Compound, Space group, Case, Functional, Result
Sc2UO6, P42/mnm, -, "AMSET without the carriers' screening of phonons (r²SCAN's bands fitted to HSE06's, with spin-orbit coupling)", mobility of electrons at 900 K by AMSET 0.0 cm²/(V s); peak power factor with electrons at 900 K by AMSET 0.1 μW/(cm K²); Seebeck coefficient with 10¹⁹ electrons per cm³ at 900 K by AMSET -624 μV/K; peak figure of merit with electrons at 900 K for an assumed lattice 0.01; mobility of electrons at 900 K by AMSET along the second-best axis 0.0 cm²/(V s); rate at which polar phonons scatter electrons in the pure crystal at 900 K 827.0 per ps
ordered ZnTe0.8S0.2, Imm2, -, "AMSET without the carriers' screening of phonons (r²SCAN's bands fitted to HSE06's, with spin-orbit coupling)", mobility of electrons at 900 K by AMSET 84 cm²/(V s); peak power factor with electrons at 900 K by AMSET 4.8 μW/(cm K²); Seebeck coefficient with 10¹⁹ electrons per cm³ at 900 K by AMSET -206 μV/K; peak figure of merit with electrons at 900 K for an assumed lattice 0.36; mobility of electrons at 900 K by AMSET along the second-best axis 87 cm²/(V s); rate at which polar phonons scatter electrons in the pure crystal at 900 K 102.4 per ps
ZnAl2GeN4, Pmn21, "temperature: 900, bands: hse06, carriers: electrons, doping: 19", "AMSET without the carriers' screening of phonons (r²SCAN's bands fitted to HSE06's, with spin-orbit coupling)", mobility of electrons at 900 K by AMSET 43 cm²/(V s); mobility of electrons at 900 K by AMSET along the second-best axis 43 cm²/(V s); share of polar phonons in the pure crystal's scattering of electrons at 900 K 95 %; rate at which polar phonons scatter electrons in the pure crystal at 900 K 130.5 per ps; mobility with 10¹⁹ electrons per cm³ at 900 K by AMSET 32 cm²/(V s); conductivity with 10¹⁹ electrons per cm³ at 900 K by AMSET 51 S/cm
Ba1 Te4 Y2, Pnma, -, "AMSET without the carriers' screening of phonons (r²SCAN's bands fitted to HSE06's, with spin-orbit coupling)", mobility of electrons at 900 K by AMSET 11 cm²/(V s); peak power factor with electrons at 900 K by AMSET 4.3 μW/(cm K²); Seebeck coefficient with 10¹⁹ electrons per cm³ at 900 K by AMSET -352 μV/K; peak figure of merit with electrons at 900 K for an assumed lattice 0.31; mobility of electrons at 900 K by AMSET along the second-best axis 7 cm²/(V s); rate at which polar phonons scatter electrons in the pure crystal at 900 K 323.0 per ps